{"compound": "alpha-silicon nitride", "space_group": "P31c, trigonal", "system": "Br replacing N (Br_N), 6c Wyckoff site, 3 Si neighbors, mean distance 1.73 Å", "method": "r²SCAN", "on-site magnetic moment of Br in the -3 charge state, integrated over the PAW sphere [μ_B]": 0.03}